{"compound": "ruthenium (0001) bearing a complete H adlayer in the fcc positions", "system": "surface Ru atom (bonded to 3 H and 9 Ru, and to P of the adsorbate; 0.3 Å above the adsorbate-free surface's top heavy atom) beside intact adsorbed PH3, θ = 0.99 nm⁻²", "method": "PBEsol ΔSCF on r2SCAN+rVV10 geometries", "remark": "its lab check passed, but had no case like this", "core-level Ru 3d5/2 binding energy (from the Fermi level, calibrated to one measured line) [eV]": 279.96, "core-level Ru 3d5/2 binding-energy shift (relative to the substrate's own line) [eV]": -0.03}
{"compound": "RuAl(110) (clean surface)", "system": "surface Ru atom (bonded to 6 Al and 4 Ru, and to Cl of the adsorbate; 0.1 Å above the adsorbate-free surface's top heavy atom; one of 2 alike) beside intact adsorbed SOCl2, θ = 1.00 nm⁻²", "method": "RPBE ΔSCF on r2SCAN+rVV10 geometries", "remark": "its lab check passed, but had no case like this; partly dissociated, with a bond stretched by over 18%; its calibration, in a metal, may not carry over; at best metastable, as a reacted form is lower", "core-level Ru 3d5/2 binding energy (from the Fermi level, calibrated to one measured line) [eV]": 278.80}